Simulation summary

Crystal & Symmetry & Case & Method & Remark & N(E) within ~0.2 eV of E$_F$ [states/eV per atom] \\
\hline
RbAg$_5$ & P6/mmm & - & r2SCAN & doubtful & 0.239 \\
Sc$_2$RuNi & P4/mmm & - & r2SCAN & - & 0.382 \\
BaCdIn$_3$ & I4mm & - & MS-B86bl & - & 0.396 \\
Pt$_3$InSb & P$\bar{6}$m2 & in the Ni$_3$InSb lattice & PBEsol & - & 0.312 \\